When triclinic O1 S7 Sn4 in P1, no. 1 is calculated with PBE, the average nearest-neighbor distance around S (CN = 3) is 2.619 Å. We ran PBE+D3(BJ) on Bi6Sb2SeSTe10 in P1 and found that its average nearest-neighbor distance around S (CN = 3) is 2.779 Å. When monoclinic Hf1 S1 Sn1 Te3 in Pm, no. 6 is calculated with r²SCAN+D3(BJ), the average nearest-neighbor distance around S (CN = 3) is 2.733 Å and the average nearest-neighbor distance around Te (CN = 3) is 2.922 Å. We ran PBEsol on monoclinic Cd5 Pb1 S5 Te1 in Cm, no. 8 and found that its average nearest-neighbor distance around S (CN = 3) is 2.556 Å. When triclinic Nb3 S4 Se2 in P1, no. 1 is calculated with PBE+D3(BJ), the average nearest-neighbor distance around S (CN = 3) is 2.463 Å.